Compound & Space group & System & Theory & Remark & Result \\
\hline
BaAuBi & P-6m2, hexagonal & - & r2SCAN+rVV10 & - & ΔEf -0.89 eV per atom \\
B2 CoGa & Pm-3m & - & r2SCAN, for the best-conducting or the mean polarisation & above a zero of ε1 at 1.49 eV that is too damped to count & Epl of the lowest plasmon mode (best-conducting or average polarization) 19.69 eV \\
CaFe4Sb12 & Im-3, cubic & (111) face & r²SCAN & - & surface energy 0.86 J/m² \\
AuInS2 & I-42d & (211) surface & r²SCAN & perhaps lowered by a distortion & surface energy 0.19 J/m² \\
chalcopyrite BeSiAs2 & I-42d, tetragonal & - & Boltzmann equation in the hybrid HSE06 & - & κC/(κP + κC) at 300 K (phonon BTE, HSE06) 0.00 %; κL anisotropy (max/min) at 300 K from the HSE06 phonon BTE 1.03; HSE06-BTE phonon thermal conductivity at 300 K, minimised over all directions 137.84 W/m-K; average phonon linewidth-to-frequency ratio at 300 K from the Boltzmann transport equation with HSE06 0.20 %; Tr(κph)/3 at 300 K at the HSE06 level 139.1 W/m-K \\
Ga4Se3 & Pnnm, orthorhombic & - & derived from AMSET without the carriers' screening of phonons (r2SCAN's bands fitted to HSE06's, with spin-orbit coupling), and from the phonons' Boltzmann equation (r2SCAN+rVV10) & - & maximum p-type thermoelectric figure of merit at 600 K (κL scaled from 300 K) 0.26 \\
SrLa4ON4 & I4, tetragonal & - & HSE & - & calculated energy gap 1.47 eV \\
ScBe3As3 & R-3, rhombohedral & - & r2SCAN+rVV10 & - & ΔEf -0.61 eV per atom \\